Calculated properties

Compound & Space group & Case & Method & Result \\
\hline
ZnHg$_3$S$_3$Te & Pmm2 & - & PBEsol & volume 21.1 Å³ per atom \\
Zn3SO2 & Cmc21 & +1% biaxial strain in the (001) plane & PET-OMat-S (machine-learned potential) & E(ε) − E(0) 1.694 meV/atom; half-trace of the in-plane stress tensor (compression negative) 1.798 GPa \\